AM05 run on PdAu6Sn in P-6m2, neutral Au vacancy (V(Au)) (site 2 of 2), 24 atoms/cell finished: electronic density of states near the Fermi level (within about 0.4 eV) = 0.336 states/eV per atom